{"compound": "YScGa2O6", "space_group": "No. 147", "method": "DFT (r2SCAN)", "hole mass (harmonic mean over directions) [m_e]": 1.742, "energy of mixing from YGaO3 and ScGaO3 in the P63cm structure [meV/atom]": -1.568}